Relaxed structures from a DFT study of the gas-phase protolysis AlCl3 + PH3 → Al(PH2)Cl2 + HCl

They can include metastable forms and fragments. Learned potentials proposed many of the starting structures.

A free molecule (1 Al, 2 Cl, 2 H and 1 P atoms, singlet), relaxed in ωB97X-D3(BJ):
6
pbc="F F F"
Al -0.551 0.545 -0.365
Cl -2.6 0.227 -0.168
Cl 0.101 1.749 -1.935
P 0.922 -0.307 1.159
H 0.272 -1.569 1.163
H 1.857 -0.645 0.146
